DFT results

## triclinic In₂Rb₂SiGe₃O₁₂ in #1
DFT-LDA results
electron effective mass: 0.34 mₑ

## Li4SrAs2 in R-3m
HSE results
electron effective mass: 0.38 mₑ

## rhombohedral FeCsF₆ in #166
r²SCAN+rVV10 results
remark: doubtful
electron effective mass: 5.69 mₑ

## trigonal SnTlAgCl₆ in #149
optB88-vdW results
electron effective mass: 1.16 mₑ

## cubic Y₂Si₂O₇ in #227
r²SCAN+rVV10 results
electron effective mass: 1.30 mₑ

## orthorhombic TlCs₂Cl₃ in #71
AK13 results
remark: doubtful
electron effective mass: 1.03 mₑ

## orthorhombic ZrMnCu₂S₄ in #42
HSE results
electron effective mass: 0.65 mₑ

## monoclinic CaSr₂BaSe₄ in #10
GGA-PBEsol results
remark: doubtful
electron effective mass: 0.38 mₑ

## rhombohedral SnGeSSe in #160
r²SCAN results
electron effective mass: 0.27 mₑ

## orthorhombic Al₃As₂Sb in #31
HSE results
electron effective mass: 0.32 mₑ

## tetragonal B₂CSe in #122
DFT-LDA results
electron effective mass: 0.32 mₑ

## rhombohedral CdSiS₃ in #148
rVV10 results
electron effective mass: 0.11 mₑ